DFT results

r2SCAN gives C on Si's site next to O on C's site in 4H-SiC (space group P63mc) (4H polytype, charge 0, on the Si site with 4 C at 1.88 to 1.89 Å and the C site with 4 Si at 1.88 to 1.90 Å) (remark: such values missed their lab check) an initial-state shift in C 1s core-electron binding energy (ΔCEBE) from its perfect-crystal value, for a single atom 1.5 Å from the defect center of 1.68 eV, a C 1s BE(defective) − BE(pristine), initial state only, 2-atom mean for the lower-valued of 2 kinds of site at 2.1 Å from the defect centre of 0.47 eV, an initial-state C 1s core-level binding energy shift relative to the pristine crystal for an atom 2.1 Å from the defect center (higher value of 2 inequivalent site types at that distance) of 0.52 eV, a C 1s core-electron binding energy shift ΔCEBE referenced to defect-free bulk (initial-state model, mean of 2 atoms at a distance of 3.8 Å from the defect centre) of 0.21 eV, a C 1s core-electron binding energy shift ΔCEBE referenced to defect-free bulk (initial-state model, mean of 2 atoms at a distance of 4.1 Å from the defect centre) of 0.13 eV and an initial-state shift in C 1s core-electron binding energy (ΔCEBE) from its perfect-crystal value, for a single atom 4.3 Å from the defect center of -0.28 eV.
r2SCAN-D4/SMD//B3LYP-D4 gives the transformation of Ti(NH₂)₃(NHTi(NH₂)₃) into Ti(NH₂)₄ and Ti(OH)(NH₂)₃ by reaction with H₂O under aqueous conditions (undissociated molecules at 1 mol/L in pure water, no explicit solvent) (remark: checked against only a few measurements) a Gibbs free energy of reaction at 25 °C of -88.4 kJ mol⁻¹.
optB88-vdW//r2SCAN+rVV10 gives the reaction CoCp(CO)2 → C7H4CoO2* + H* (by C-H scission; CoCp(CO)2 = dicarbonyl(cyclopentadienyl)cobalt) at a full inhibitor layer of bis(dimethylamino)dimethylsilane (bound by SiMe2(NMe2)2 → SiC6H17N2* + ½ H2; 1.9 per nm²) on clean (0001) facet of Ru (1.57 nm² cell) (remark: not checked against measurements; an unconfirmed saddle; the inhibitors move aside, over an unknown barrier) a saddle-point energy relative to the isolated reactants of 0.81 eV, an activation energy E_a referenced to the adsorbed state of 1.47 eV and a ΔE_TS = E_TS(with inhibitor) − E_TS(without inhibitor), best site on each surface of 3.23 eV.
HSE06//r2SCAN+rVV10 predicts that AlN(10-10), with one NH2 on each top Al and one H on each top N, after replacing 1.1 NH2 per nm² by F (0.93 nm² cell) has a vacuum level offset between the modified and unmodified surfaces (modified minus unmodified), referenced to the bulk-like region of the slab of 0.28 eV.
PBEsol gives the band of the symmetric N-H stretch of NH2 bonded to Ge (one mode per cell) at the reacting site after the step NH3(g) → NH2* + H* (at the two atoms of one dimer (bare Ge and bare Ge)) on (001) face of silicon (2×1 structure, rest of the surface covered with H) (2.4 nm² cell) (remark: not checked against measurements; the product may have lower forms) an I_IR per cell (E ⊥ surface) of 2.9 km/mol.
r2SCAN+rVV10 gives the reaction Si-H* + BuSH → Si-SBu* + H2 (BuSH = butanethiol) on Si-H/NH-terminated β-Si₃N₄(0001) (6.0 and 6.0 nm⁻², respectively) (1.50 nm² cell) a partial charge of the reacting Si atom at the transition state from Bader analysis of 3.12 e and a partial charge of the reacting S atom at the transition state from Bader analysis of -0.49 e.
BEEF-vdW on rev-vdW-DF2 geometries gives an ordered monolayer of the amine C12H27N (R-NH2 → RNH2*, R = dodecyl) on pristine TiN(100) (remark: this kind of calculation missed its lab check) a surface coverage that minimizes the energy per molecule (out of 3.2, 3.74 and 4.48) of 4.48 molecules/nm².
transition-state theory with Eckart tunneling on PW6B95-D3(BJ)//ωB97X-D3(BJ) predicts that the gas-phase abstraction Ru(C6H6)(chd) + H → Ru(cyclo[CH2CHCHCHCHCH])(C6H6) + H2 (chd: 1,3-cyclohexadiene) (remark: not checked against measurements) has a log10 k at 100 °C (high-pressure limit, k in cm³ molecule⁻¹ s⁻¹) of -12.0, a log10 k at 200 °C (high-pressure limit, k in cm³ molecule⁻¹ s⁻¹) of -11.8, a log10 k at 300 °C (high-pressure limit, k in cm³ molecule⁻¹ s⁻¹) of -11.7 and a log10 k at 400 °C (high-pressure limit, k in cm³ molecule⁻¹ s⁻¹) of -11.5.
r2SCAN predicts that a Si vacancy near the interface of SiO2 on the polar faces of 4H-SiC (1.3 Å into the 4H-SiC from interface 2, the C face, (000-1), of 4H-SiC against SiO2, at a site bonded to 4 C) (remark: one site in one model; shallow levels aren't counted; the defect moves or rebonds away from this site) has an equilibrium charge state for E_F = E_VBM of 4H-SiC of 2 e and a lowest-formation-energy charge state at the 4H-SiC conduction band minimum of -1 e.
PBEsol + Boltzmann transport with a constant relaxation time predicts that TiP-type HfP (space group P63/mmc) (r2SCAN structure) (remark: the same calculation in r2SCAN missed its lab check on Hall coefficients for a constant mean free path) has a normal Hall coefficient at 295 K (low field along a, negative for n-type conduction) of -19.2 ×10⁻¹⁰ m³/C, a low-field ordinary Hall coefficient R_H at 295 K for B ∥ c of -8.48 ×10⁻¹⁰ m³/C and an orientationally averaged weak-field ordinary Hall coefficient at 295 K of -15.6 ×10⁻¹⁰ m³/C.
r2SCAN gives N on the O site neighboring Si on the Ga site (N_O–Si_Ga) in beta-gallia (space group #12) (charge 0, on the O site with 4 Ga at 1.87 to 2.07 Å and the Ga site with 4 O at 1.84 to 1.87 Å) (remark: such values missed their lab check, which had only other elements) an initial-state shift in Ga 2p core-electron binding energy (ΔCEBE) from its perfect-crystal value, for a single atom 2.5 Å from the defect center of -0.29 eV, a Ga 2p core-electron binding energy shift ΔCEBE referenced to defect-free bulk (initial-state model, mean of 2 atoms at a distance of 2.6 Å from the defect centre) of -0.29 eV and an initial-state shift in Ga 2p core-electron binding energy (ΔCEBE) from its perfect-crystal value, for a single atom 3.1 Å from the defect center of 0.23 eV.
ωB97X-D3(BJ) predicts that the reactant complex of the gas-phase reaction C6H5NH2 + SiCl(OSiH3)3 → HCl + Si(OSiH3)3(NHC6H5) (singlet; second reactant: a molecular model of a chloride; surface modeled: silica) has a r(H–N) of the scissile bond of 1.01 Å, a hydrogen-nitrogen bond order from Mayer analysis for the bond that the reaction breaks of 0.96, a r(Si–Cl) of the scissile bond of 2.05 Å, a silicon-chlorine bond order from Mayer analysis for the bond that the reaction breaks of 1.14, a H–Cl distance (bond formed in the reaction) of 2.73 Å and a Mayer bond order of the new H–Cl bond made by the reaction of 0.03.
RPBE on r2SCAN geometries predicts that Al on W's site at the top of the slip by 1/2[11-1] on (112) in tungsten (space group #229) (remark: not checked against measurements) has a ΔE_seg (site adjacent to the fault plane, nearest position, negative = segregation favored) of -0.604 eV.
r2SCAN+rVV10 gives an I atom (bonded to Si; accepting 2 H bonds from O; one of 2 alike) of intact adsorbed SiH2I2 on hydroxylated α-Al₂O₃(0001) surface with 15.3 bridging OH groups per nm² (coverage 0.73 per nm²) an I–Si bond length of 2.75 Å, a shortest accepted hydrogen-bond distance r(H···A) with O as donor of 2.52 Å and a height h above the top non-H atom of the adsorbate-free slab of 3.2 Å.
PBE0-D3(BJ)//ωB97X-D3(BJ) gives gaseous AlH2(NHMe) (name: dihydrido(methylamido)aluminium) (remark: not checked against measurements) an AIE of 8.54 eV.
rev-vdW-DF2//r2SCAN+rVV10 predicts that the reaction GeH4(g) → GeH3* + H* (dissociative adsorption; GeH3 goes to the Ga atom and H to the Si atom) at the two atoms of one dimer (bare Si and bare Ga) on adsorbate-free Si(001)-(2×1) (2.36 nm² cell) (remark: not checked against measurements) has a reactant adsorption energy (negative if bound) of -0.35 eV and an energy of the product relative to the separated reactants of -1.49 eV.
PBE0-D3(BJ)//ωB97X-D3(BJ) predicts that the gas-phase ion-pair formation e⁻ + Ni(CO)(CNMe) → Ni(CO)⁺ + CNMe⁻ (as loosely held pieces) + e⁻ (CNMe: methyl isocyanide) (remark: not checked against measurements; the double hybrid and the other functionals disagree) has a 0 K thermochemical limit for the reaction of 9.75 eV.
scalar-relativistic r2SCAN predicts that a single gas-phase pair of neutral Ba and Pt atoms (lowest electronic state found, spin-unrestricted) has a ⟨S²⟩ value at R = 0.9 Å of 0.00, a ⟨S²⟩ value at R = 1 Å of 0.00, a ⟨S²⟩ value at R = 1.1 Å of 0.00, a ⟨S²⟩ value at R = 1.2 Å of 0.00, a ⟨S²⟩ value at R = 1.3 Å of 0.00 and a ⟨S²⟩ value at R = 1.4 Å of 0.00.
HSE06 on r2SCAN geometries gives an O atom (bonded to 2 Ga and 1 Zn at 1.86 to 2.01 Å) in amorphous indium gallium zinc oxide with an atomic ratio of In:Ga:Zn = 1:1:2 (defect-free, quenched sample 3) (remark: such values missed their lab check; a learned potential made the glass) a ¹⁷O QCC (C_Q) of 4.85 MHz.
transition-state theory on rev-vdW-DF2//r2SCAN+rVV10 predicts that the etch step (*O)3Si(CH3) + H2O(g) → (*O)3Si(OH) + CH4(g) (H2O replacing CH3) on a-SiO₂ with 4.1 Si-CH₃ groups/nm² (at the Si that starts bonded to O at 1.61, O at 1.64, O at 1.66 and C at 1.84 Å, whose 1.84 Å bond breaks, 1.45 nm² cell) (remark: r2SCAN+rVV10 missed its lab check on barriers; may include the release of crowding strain; one patch of a glass that a learned potential made; one site of one small amorphous model) has a log10 reaction rate (s⁻¹ per free site, from gas, 1 Torr, 25 °C) of -26.6, a log10 reaction rate (s⁻¹ per free site, from gas, 1 Torr, 250 °C) of -14.4, a log10 reaction rate (s⁻¹ per free site, from gas, 1 Torr, 600 °C) of -7.7, a log10 of the forward rate constant (s⁻¹) at 25 °C, starting from the adsorbed reactant of -22.9, a log10 of the forward rate constant (s⁻¹) at 250 °C, starting from the adsorbed reactant of -8.3 and a log10 of the forward rate constant (s⁻¹) at 600 °C, starting from the adsorbed reactant of -0.6.
RPBE//r2SCAN+rVV10 gives the reaction Zr* + 4 F* + Htfac(g) → Zr vacancy + ZrF3(tfac)(g) + HF(g) (tfac = trifluoroacetylacetonate) at a top Zr atom (originally bonded to 6 F) on β-ZrF₄ (100) facet (1.54 nm² cell) (remark: r2SCAN+rVV10 missed its lab check on which materials etch) a total reaction energy per atom removed of 0.86 eV.
ωB97M-V//ωB97X-D3(BJ) gives the gas-phase dissociation c-Si5H10⁻ → H9Si5 (SMILES [SiH]1[SiH2][SiH2][SiH2][SiH2]1) + H⁻ (parent molecule: cyclopentasilane) (remark: not checked against measurements) a ΔE_diss(0 K) of 3.16 eV.
r2SCAN predicts that an O atom (bonded to 4 In; 2.75 Å from the defect) at an O vacancy (charge +2; the missing O was bonded to 4 In; nearest metals In at 2.4 Å, In at 2.5 Å, In at 2.6 Å, In at 3.1 Å and In at 3.2 Å) in amorphous oxide of In and Ga in the atomic ratio 3:1 (remark: not checked against measurements; a learned potential made the glass; includes a lasting rearrangement of the glass; without the cell's charged background, about 0.2 eV higher per unit of positive charge; with the core hole its sign may differ) has an O 1s binding energy shift in the initial-state approximation, relative to the O mean in the pristine film of 0.04 eV and an initial-state oxygen 1s core-electron binding energy minus that of the same atom without the defect of 0.26 eV.
HSE06-D3(BJ)//r2SCAN+rVV10 predicts that the reaction Pb* + F* + CH4(g) → Pb(CH3)* + HF(g) at a top Pb atom (originally bonded to 7 F) on β-PbF₂ (111) facet (1.35 nm² cell) (remark: not checked against measurements) has a ΔE of ligand uptake of 2.62 eV.
B3LYP-D4/C-PCM with no outer waters predicts that the aqueous [Ce(C₄H₄O₆)(H₂O)₆]⁺ ion (dodecahedral, doublet, ligand bound by 2 carboxyl O, protonated at alcohol O ×2; ligand, in any protonation state: L-tartrate) has a largest harmonic wavenumber of 3839 cm-1.
DLPNO-CCSD(T)/CBS//B3LYP-D4 plus ωB97M-V/SMD solvation gives the aqueous cleavage of the Ge-H bond of GeH(SiH3)(OH)-H (a cluster model of SiGe) by water (3 further explicit waters, in pure water, direct path with no adduct) (remark: this method missed its lab check; ωB97M-V's barriers for Ge and SiGe are far above those from measured etch rates) a maximum Gibbs energy rise from the reactants or any minimum to a later transition state at 25 °C of 181.5 kJ mol⁻¹ and a log₁₀(k_TST/s⁻¹) per bond (pure H₂O, 25 °C) of -19.0.
r2SCAN+rVV10 on rescaled r2SCAN geometries gives Cl trapped at a vacancy of Al in Ru2Al3 (space group I4/mmm) (the lowest of the inequivalent Al sites, Cl next to 4 Ru and 5 Al, including the vacancy's formation, Cl taken from Cl2 gas, removed Al referred to the pure element) (remark: not checked against measurements) a solution energy without ZPE correction of 2.75 eV and a zero-point-corrected dissolution energy (zero-point term from r²SCAN) of 2.79 eV.
optB88-vdW//rev-vdW-DF2 predicts that the reaction HCHO* → CH2* + O* on Si-terminated C54-TiSi2(111) (remark: not checked against measurements) has a reaction energy for separately adsorbed reactants and products of -1.05 eV.
ωB97M-V/C-PCM//B3LYP-D4 predicts that Si–N bond cleavage by H2O, aided by H₂PO₄⁻(aq), in the Si(OH)₃-NH₂ cluster model of silicon nitride (3 further explicit waters, etchant at 1 mol/L, associative path) (remark: this method missed its lab check; ωB97M-V's Si-N barriers are far below those from measured etch rates) has a maximum Gibbs energy rise from the reactants or any minimum to a later transition state at 25 °C of 28.4 kJ mol⁻¹ and a base-10 logarithm of the per-bond Eyring rate in s⁻¹ at 25 °C and an etchant concentration of 1 mol L⁻¹ of 7.8.
HSE06 on r2SCAN geometries predicts that an O atom (bonded to 2 In and 1 Zn; 2.98 Å from the defect) at an O vacancy (charge +2; the missing O was bonded to 1 In and 2 Ga; nearest metals Ga at 1.9 Å, Ga at 2.0 Å, In at 2.4 Å, Ga at 3.3 Å and Ga at 3.5 Å) in low-density amorphous structure of InGaZnO₄ at 4.75 grams per cubic centimetre (remark: such values missed their lab check; a learned potential made the glass) has a ¹⁷O QCC (C_Q) of 6.49 MHz.
HSE06 predicts that a-In-Ga-Zn-O (In:Ga:Zn = 4:1:1) containing an H_i defect (remark: a learned potential made the glass; not checked against measurements; in r2SCAN it would probably ionise first at some sites) has a spread (1σ) over sites in the smallest single-hop diffusion barrier of H among the cations, charge state -1 of 0.37 eV.
transition-state theory on r2SCAN+rVV10 predicts that the reaction butanal → C4H8O* (in which its C bonds to the surface's O) on hydroxylated monoclinic ZrO2(-111), with 4.5 bridging OH per nm² (1.33 nm² cell, gas at 10 Pa) (remark: this method missed its lab check on sticking probabilities; a higher saddle may lie on the way; includes a rearrangement of the surface; no saddle was found) has a log10 of the forward turnover frequency in s⁻¹ at 250 °C, neglecting the reverse reaction of 4.4.